Simulation summary

α-MnTe2O5 / r²SCAN+U / average on-site IFC (Mn): 128 N/m / average on-site IFC (Te): 427 N/m / average on-site IFC (O): 203 N/m
Y2FeRuO7 (space group Imma, No. 74) / r²SCAN+U / average on-site IFC (Y): 190 N/m / average on-site IFC (Fe): 219 N/m / average on-site IFC (Ru): 519 N/m / average on-site IFC (O): 196 N/m
AgCr2S4 (space group Fd-3m, No. 227) / DFT (r2SCAN) / average on-site IFC (Ag): 84 N/m / average on-site IFC (Cr): 143 N/m / average on-site IFC (S): 135 N/m
Bi3In5S12 (space group C2/m, No. 12) / DFT (r2SCAN) / average on-site IFC (Bi): 99 N/m / average on-site IFC (In): 116 N/m / average on-site IFC (S): 103 N/m
CsLaZnTe3 (space group Cmcm, No. 63) / r²SCAN+rVV10 / average on-site IFC (Cs): 25 N/m / average on-site IFC (La): 101 N/m / average on-site IFC (Zn): 65 N/m / average on-site IFC (Te): 78 N/m
Ba2BiScO6 (space group Fm-3m, No. 225) / DFT (r2SCAN) / average on-site IFC (Ba): 93 N/m / average on-site IFC (Bi): 497 N/m / average on-site IFC (Sc): 226 N/m / average on-site IFC (O): 148 N/m
BaSrMg2Si2 (space group P4mm, No. 99) / DFT (r2SCAN) / average on-site IFC (Ba): 65 N/m / average on-site IFC (Sr): 50 N/m / average on-site IFC (Mg): 73 N/m / average on-site IFC (Si): 78 N/m
AlMoO(PO4)2 (space group P4/ncc, No. 130) / r²SCAN+U / average on-site IFC (Al): 464 N/m / average on-site IFC (Mo): 742 N/m / average on-site IFC (P): 1043 N/m / average on-site IFC (O): 382 N/m